Nb–Cl bond cleavage on electron attachment to gas-phase NbCl giving Cl⁻ and neutral Nb; CCSD(T)//ωB97X-D3(BJ) (remark: not checked against measurements); thermodynamic threshold (T = 0 K) 0.99 eV